Simulation summary

## low-density amorphous InGaZnO$_{4}$ (5.53 g/cm³), In atom (bonded to 6 O at 2.11 to 2.34 Å), undefected host, quenched structure no. 8
HSE06 on r2SCAN geometries results
remark: such values missed their lab check, which had only other elements; a learned potential made the glass; the sign means little, as η is near 1
QCC C_Q for In-115: -212 MHz

## otherwise clean Si(001)-2×1, calculated in a cell of four dimers, reaction Cl* + H* → HCl(g) (recombinative desorption) at neighbouring atoms of two dimers in one row (Si-Cl and Si-H), surface cell area 1.18 nm²
r2SCAN+rVV10 results
remark: not checked against measurements
ΔE$_{rxn}$ (separated products): 2.80 eV

## α-quartz SiO$_{2}$(0001) surface with a geminal silanol density of 9.7 nm⁻², ordered monolayer of the silanetriol C8H20O3Si (O-H* + R-Si(OH)3 → O-Si(OH)2R* + H2O, R = octyl), packing density 3.25 molecules/nm², 2 per supercell
rev-vdW-DF2 results
remark: this kind of calculation missed its lab check; the silanes aren't cross-linked
height of the monolayer's topmost atom above that of the uncoated surface, excluding hydrogen atoms: 10.6 Å

## unsupported 8-cation-layer (010) slab cleaved from ferroelectric o-HfO$_{2}$ (Pca21), polar axis along c, 2 O per surface replaced by 2 F each, per 26 Å² cell
r2SCAN+rVV10 results
remark: not checked against measurements; the k-mesh can miss a band edge
VBM depth below the mean vacuum level of the two faces: 7.60 eV
mean electron affinity of the two faces: 2.86 eV
theoretical band gap (counting any surface states): 4.7 eV